Task: estimate the the bands' velocities (r²SCAN, with PBEsol's spin-orbit correction) result for MnP-type PtGe [Pnma].
Answer: bare plasma frequency from the r2SCAN functional, after any correction for spin-orbit effects 4.25 eV